{"compound": "C14 MoBe2", "space_group": "P63/mmc", "system": "(0001) surface, ending in 3 Be over Mo and, on the other side, ending in Mo over Be", "method": "DFT (r2SCAN)", "avg. surface energy γs [J m-2]": 2.97, "isotropic part of the mean tensile surface stress [N/m]": 1.9}
{"compound": "LaAuSn", "space_group": "P63mc", "system": "(0001) surface, ending in Au over Sn and, on the other side, ending in La over Sn", "method": "DFT (r2SCAN)", "avg. surface energy γs [J m-2]": 1.25, "isotropic part of the mean tensile surface stress [N/m]": 0.4}
{"compound": "ZnSbAsO6", "space_group": "P-31c", "system": "(10-13) facet, outermost layer half a layer of O, subsurface O, As, O, Zn, O, As, O, 2 O and SbO2 and, on the other side, outermost layer half a layer of O, subsurface SbO2, Zn, SbO2, 2 O and O", "method": "DFT (r2SCAN)", "avg. surface energy γs [J m-2]": 0.84, "E − E_VBM of occupied surface states [eV]": 0.53, "isotropic part of the mean tensile surface stress [N/m]": 0.6}
{"compound": "La4PtTe2S", "space_group": "P2/m", "system": "(10-1) surface, ending in La over PtTe and, on the other side, ending in La2TeS over La", "method": "r2SCAN+rVV10", "avg. surface energy γs [J m-2]": 0.74, "isotropic part of the mean tensile surface stress [N/m]": 0.9}
{"compound": "L21 Ru2NbAl", "system": "(111) facet, outermost layer Al, subsurface Ru and, on the other side, outermost layer Ru, subsurface Nb", "method": "DFT (r2SCAN)", "avg. surface energy γs [J m-2]": 3.37, "isotropic part of the mean tensile surface stress [N/m]": 2.4}
{"compound": "Ag3FeF8", "space_group": "P1", "system": "(010) surface, ending in 2 F over 2 Ag and, on the other side, ending in F over F and Fe", "method": "DFT (r2SCAN)", "avg. surface energy γs [J m-2]": 0.34, "isotropic part of the mean tensile surface stress [N/m]": 0.9}
{"compound": "Mn3Co20B6", "space_group": "Fm-3m", "system": "(110) facet, outermost layer Co, subsurface 4 Co and, on the other side, outermost layer Mn3Co6B2, subsurface Co", "method": "DFT (r2SCAN)", "avg. surface energy γs [J m-2]": 2.50, "isotropic part of the mean tensile surface stress [N/m]": 2.0}
{"compound": "ErPtIn", "space_group": "P-62m", "system": "(11-21) surface, ending in PtIn over Er and, on the other side, ending in 2 Pt over 2 Er", "method": "DFT (r2SCAN)", "avg. surface energy γs [J m-2]": 1.20, "isotropic part of the mean tensile surface stress [N/m]": 1.4}